GePb₂O₆ (C222, no. 21) | GGA-PBE | average electron effective mass: 0.34 m₀
zinc-blende ZnSe | r²SCAN | average electron effective mass: 0.13 m₀; vs measured: electron mass 0.16 m_e (zone-centre band edge, estimated for 0 K)
BaPbHf₂O₆ (Pmm2, no. 25) | GGA-PBE | average electron effective mass: 0.92 m₀
Hf₂TiO₆ (P-3m1, no. 164), with the lattice vectors of Hf₂ZrO₆ | SCAN | average electron effective mass: 2.60 m₀
KNbS₃ (R3m, no. 160) | r²SCAN | average electron effective mass: 0.44 m₀
KFeCr₂O₈ (C2/m, no. 12) | GGA-PBE (remark: doubtful) | average electron effective mass: 1.12 m₀
beta-quartz GeO₂, at p = 4 GPa | GGA-PBEsol | average electron effective mass: 0.40 m₀
Sr₃Pb₃Nb₄S₁₆ (C2/m, no. 12) | GGA-PBE | average electron effective mass: 0.92 m₀
Ge2SeTe, sheet, +2% uniaxial strain in its plane, at right angles to a shortest lattice vector, other dimensions held | LDA (remark: doubtful) | average electron effective mass: 0.61 m₀
HfTiBr₅Cl₃ (P1, no. 1), under biaxial strain of -3% in the (001) plane | PBE+D3(BJ) (remark: doubtful) | average electron effective mass: 3.97 m₀
Hf3ZrO8 (P1) | LDA | average electron effective mass: 1.92 m₀
HfSi3C4 (P3m1) | GFN1-xTB (tight binding) (remark: doubtful) | average electron effective mass: 3.30 m₀